Computed values

Crystal  Symmetry  System  Theory  Remark  Result  experimental value
β-AlGaO3(1 0 0)  -  11.7 Å film  DFT-PBEsol  -  mean distance to the nearest neighbour 1.846 Å; distance between the film's outermost nuclei 9.863 Å; shortest distance between two atoms 1.811 Å  -
CaCdGeP2  P6_3mc  Au_Cd center, 1 in 6  DFT-PBEsol  -  substitution energy 0.3 eV  -
NbO5Ta(0 1 0)  Cm  7.7 Å film  AM05  -  electron affinity 3.9 eV  -
Ir4Ni2PdPtSi8  Cm  -  DFT-PBE  -  density of states within about 0.4 eV of the Fermi level 0.260 states/eV per atom; energy of mixing from Ir2PtNiSi4 and Ir2PdNiSi4 in the Pm structure -0.344 meV/atom  -
Cu3Pt(1 0 0)  P2/m  8.4 Å film  DFT-r2SCAN  doubtful: it includes the strain energy of another functional's geometry  surface energy 2.0 J/m²  -
CdI2-type Br2Mg  -  Te_Br center, under -0.5% of biaxial strain in the (0001) plane, 1 in 18  PBE+D3(BJ)  -  theoretical widest gap near the Fermi level 3.165 eV; theoretical gap between filled and empty levels 0.000 eV  undoped Br2Mg (P-3m1): band gap 8.2 eV
hcp Hf  P63/mmc  (0001) surface, 17.7 Å film  WC  -  density of states within about 0.2 eV of the Fermi level 1.062 states/eV per atom  -
Al2GaIn2P5(11-20)  R3m  6.0 Å film  LAK  -  ionization potential 5.8 eV  -
willemite-II N4Si3  -  C_N center, 1 in 16  DFT (LDA)  -  net spin moment of the cell 1 μB; largest spin moment on one atom 0.327 μB  -
GeSi4Sn  P-1  -  PET-OMAD-S (machine-learned potential)  -  energy of formation 0.1 eV per atom  -
HfZrSi2  P21/m  -  DFT-PBE  -  lowest optical phonon at the zone centre (negative if imaginary) 111.7 cm⁻¹  -
AuCuIn2  P-3m1  -  DFT (LDA)  -  density of states within about 0.4 eV of the Fermi level 0.410 states/eV per atom  -
antifluorite Mg2Ge  Fm-3m  (111) surface, 7.3 Å film  rSCAN  -  electron affinity 2.5 eV  -
AlN5Sc4  Immm  -  DFT-PBE  doubtful: the gap is so narrow that the bands may be inverted  mean electron mass 0.26 electron masses  -
Co3Ge4Pd(1 0 0)  C2/m  5.8 Å film  DFT-PBE  -  work function 4.5 eV  -
NbS  P-6m2  (11-20) surface, 4.9 Å film  DFT-PBEsol  -  density of states within about 0.2 eV of the Fermi level 0.212 states/eV per atom  -
β-Ge3N4  -  -  DFT (LDA)  -  volume 12 Å³ per atom  -
AlGaN2  -  ultrathin sheet  DFT-PBE  doubtful: the cell and its end members may not have kept one structure  energy of mixing from AlN and GaN as such sheets 3.665 meV/atom  -
PtPdGeSi  Pmc21  (010) surface, 12.2 Å film  DFT-PBEsol  doubtful  density of states within about 0.2 eV of the Fermi level 0.387 states/eV per atom  -
β-Cl3Ti  -  -  PBE+D3(BJ)  -  lattice constant a 6.180 Å; lattice constant c 5.644 Å  a = 6.27, c = 5.82 Å (β, X-ray diffraction)
CdZnS2  P63mc  (10-10) surface, 6.9 Å film  DFT-PBE  -  electron affinity 4.3 eV  -
Ge2O6Zr  C222  -  DFT-PBEsol  -  theoretical band gap 4.2 eV  -
Pd2Si  I4/mmm  neutral V_Pd center, under +1.5% of biaxial strain in the (001) plane, 24-atom cell  DFT-PBEsol  -  density of states within about 0.4 eV of the Fermi level 0.432 states/eV per atom  -
Cs2Pd2PtSe4  Fmmm  -  MACE-MPA-0 (machine-learned potential)  -  shear modulus (Hill average) 7.21 GPa; Young's modulus (Hill average) 19.20 GPa; highest zone-centre vibration of the computed cell 232.2 cm⁻¹; energy of mixing from Cs2Pd3Se4 and Cs2Pt3Se4 in the Fmmm structure -8.587 meV/atom; Poisson's ratio (Hill average) 0.332; longitudinal speed of sound in a polycrystal 2.189 km/s  -
β-O2Sb(0 0 1)  C2/c  9.1 Å film  DFT-r2SCAN  -  surface energy 1.8 J/m²  -
K2NbO6Ta  P4/mmm  -  DFT-PBEsol  -  volume 13 Å³ per atom  -
GaIn4Sb5(1 0 0)  Imm2  6.8 Å film  DFT-PBEsol  -  mean distance to the nearest neighbour 2.750 Å; distance between the film's outermost nuclei 5.202 Å; shortest distance between two atoms 2.630 Å  -
CrO4Re  P-43m  N_O center, 3.12% N  optB88-vdW  doubtful: the moment doesn't fit the electron count, so bands are partly filled on this k-mesh  net spin moment of the cell 38.5 μB; largest spin moment on one atom 3.882 μB  -
HfZrGe2O8  I-4  Bi substituting for Ge (site 2 of 2), 1 in 4  DFT-PBE  -  lattice constant a 5.028 Å; lattice constant c 10.73 Å; mean distance from the doped site to its 4 nearest neighbours 2.122 Å; change in volume per atom 5.698 %  -
sapphire (Al2O3)  -  (0001) surface, 6.6 Å film  PW91  -  ionization potential 6.9 eV  -
FRb(0 0 1)  Fm-3m  8.2 Å film  LAK  -  ionization potential 6.1 eV  -
wurtzite GaN  P63mc  -  HSE06@PBE  -  theoretical widest gap near the Fermi level 2.909 eV; theoretical gap between filled and empty levels 2.909 eV  band gap 3.44 eV (hexagonal, 298 K)